[r2SCAN+SOC] CuHg₂InTeS₃ [P1, #1]: heat of formation = -0.40 eV/atom
[r2SCAN] K₂PbHfTe₄ (potassium lead hafnium telluride) [P2/m, #10], at a pressure of 1 GPa (remark: without LO-TO splitting): highest Γ-point phonon frequency = 161 1/cm
[r2SCAN] Sr₃PbS₄ (strontium lead sulfide) [Pmmm, #47]: mass density = 4.531 g/cc, average nearest-neighbor distance = 3.009 Å, unit cell dimension a = 4.263 Å, length of lattice vector b = 6.027 Å, c-axis lattice parameter = 8.533 Å, mean distance between the sulfur site and the 6 closest atoms = 3.015 Å
[HSE06] Zn2Cd4SeTe5 [P3m1]: softest optical mode frequency at q = 0 (negative if unstable) = 21.51 1/cm
[PBEsol+DMFT] YMn2Ga2C [P4/mmm], -2% uniaxial strain along [100]: largest local d moment surviving at long times in the paramagnet = 1.419 μB, largest instantaneous d-shell magnetic moment = 2.368 μB, ratio of the quasiparticle effective mass to the band mass = 2.743
[SevenNet-l3i5 (machine-learned potential)] W₂HfSi₂C₅ [P3m1, #156]: volume per atom = 12.6 A^3/atom
[PBEsol] HfZrPtN (hafnium zirconium platinum nitride) [P-6m2, #187] (remark: without LO-TO splitting): highest Γ-point phonon frequency = 510 1/cm
[PBEsol] Ba₃MoO₆ (barium molybdenum oxide) [C2/m, #12], biaxially strained by -1% in the (010) plane (remark: without LO-TO splitting): highest Γ-point phonon frequency = 754 1/cm
[r2SCAN] B₂AsSb [R3m, #160], biaxially strained by +1.6% in the (0001) plane: volume per atom = 16.4 A^3/atom
[PET-OMat-S (machine-learned potential)] Zr₃TaC₂N₂ [R-3m, #166], biaxially strained by +3% in the (0001) plane: softest optical mode frequency at q = 0 (negative if unstable) = 100.0 1/cm
[DSH] CaZrHf₂O₇ (calcium zirconium hafnium oxide) [C2, #5]: theoretical bandgap energy = 7.69 eV
[PET-OMat-S (machine-learned potential)] Ni2In-type Co₂Ge: softest optical mode frequency at q = 0 (negative if unstable) = 74.00 1/cm
[r2SCAN] Ba₆Se₃TeS₂ [C2/m, #12], -3% biaxial (001) strain at constant perpendicular cell length: average nearest-neighbor distance = 3.183 Å, minimum first-shell coordination distance d_min of Se = 3.218 Å, longest Se–neighbour distance in the first coordination sphere = 3.322 Å
[PBEsol] CaHgCl2 [R-3m]: softest optical mode frequency at q = 0 (negative if unstable) = 13.75 1/cm, direction-averaged optical dielectric constant = 3.322, mean long-wavelength refractive index = 1.823, signed birefringence (n_ε − n_ω) = -0.150
[PBEsol] CdZn₂Se₃ (cadmium zinc selenide) [P31m, #157]: volume per atom = 24.2 A^3/atom
[PBEsol+U] Mg₂CdZnSe₄ (magnesium cadmium zinc selenide) [P-4m2, #115]: directionally averaged hole effective mass (harmonic mean) = 0.364 m_e
[r2SCAN] Sr₃S₂Se [P-3m1, #164]: theoretical minimum direct energy gap = 3.216 eV
[PBEsol] Nb-Mo-Ru-Cu compound Nb₃Mo₃RuCu [Pmm2, #25] (remark: without LO-TO splitting): highest Γ-point phonon frequency = 310 1/cm
[r2SCAN] Cs2PbBrI3 [Immm], +0.8% biaxial strain in the (001) plane: energy relative to the unstrained structure = 0.671 meV atom⁻¹, average in-plane stress (tensile positive) = 0.255 GPa
[WC] W-Ru-Al compound WRu₅Al₄ [P4/mmm, #123]: volume per atom = 13.6 A^3/atom
[PBEsol] Dy₄Pt₄BiSb₃ (dysprosium platinum bismuth antimonide) [P-43m, #215]: volume per atom = 23.6 A^3/atom
[PBEsol] SnGe₅Se₅Te [P3m1, #156] (remark: doubtful: the gap is so narrow that the bands may be inverted): directionally averaged hole effective mass (harmonic mean) = 0.187 m_e
[PBEsol+D3(BJ)-ATM] KTaF₆ (potassium tantalum fluoride) [Fm-3m, #225]: G_VRH = 5.80 GPa, isotropic Young's modulus in the Voigt–Reuss–Hill (VRH) scheme = 15.67 GPa, C11 = 47.33 GPa, C12 = 2.62 GPa, C44 = 1.20 GPa
[WC] Mo-Pt-Rh compound Mo₆PtRh [Pm-3, #200] (remark: doubtful): D(E) averaged from about 0.2 eV below to about 0.2 eV above E_F = 1.115 states/eV per atom